Calculated properties

| formula | space group | theory | remark | result |
|---|---|---|---|---|
| Ba₃MgUS₆ | R3̄c, No. 167 | r2SCAN+rVV10 shifted to the HSE06 gap | - | refractive index perpendicular to the c axis at 589 nm 2.28; n_c(589 nm) 2.39 |
| Sr6Mn3RuO14 | Amm2 | r2SCAN+U | - | d ln M/d ln V 0.51; bulk modulus B 144 GPa |
| NiPdPt₂ | R3̄m, No. 166 | r2SCAN | - | (ρλ)_max (worst transport axis) 18.0 ×10⁻¹⁶ Ω m²; transport spin polarization -4 % |
| SrLaAuSi3 | Fmmm | r2SCAN | - | D(E_F) 0.42 per eV per atom |
| Nb₂CSb₂ | R3̄m, No. 166 | r2SCAN+rVV10 | elastically unstable | ρ_calc 7.40 g cm⁻³ |
| SrTi₄O₈ | C2/m, No. 12 | r2SCAN+U | - | shear elastic modulus 53.1 GPa; elastic modulus (E) 133 GPa; transverse contraction ratio 0.25; ρ_calc 3.64 g cm⁻³; bulk modulus B 81.0 GPa; universal anisotropy index A^U 2.8 |
| Tl₂VSe₂F | P2₁/m, No. 11 | r2SCAN | - | formation energy from the elements -1.13 eV atom⁻¹ |
| RbCeNiS₃ | Cmcm, No. 63 | r2SCAN+rVV10 | - | ratio of bulk to shear moduli (K/G) 1.59; longitudinal sound velocity 3.89 km s⁻¹; transverse sound velocity 2.28 km s⁻¹; mean sound velocity v_m 2.53 km s⁻¹; Debye temperature θ_D 258 K; κ_min 0.55 W/m·K |
| BaIn₂As₂ | P2₁/m, No. 11 | r2SCAN+rVV10 | - | barium 5p occupation number per atom 6.0; band center ε_5p − E_VBM of occupied Ba states -13.89 eV; indium 5s occupation number per atom 1.1; band center ε_5s − E_VBM of occupied In states -5.78 eV; indium 5p occupation number per atom 1.8; arsenic 4s occupation number per atom 1.6 |
| ScTiRuO₆ | P3̄1c, No. 163 | r2SCAN | - | in-plane (ab) electron effective mass 8.2 m_e; m_e* along c 8.6 m_e |
| Fr₃RuH₇ | Fmm2, No. 42 | r2SCAN | - | atomic volume 18.9 Å^3/atom |
| CaZrO₃ | R3c, No. 161 | GW (G0W0 from r2SCAN) | - | computed lowest direct bandgap 6.83 eV; renormalisation factor Z at the valence-band maximum 0.77; CBM quasiparticle weight Z 0.82; computed band gap with SOC 6.70 eV; computed smallest same-k valence-to-conduction gap with SOC 6.79 eV |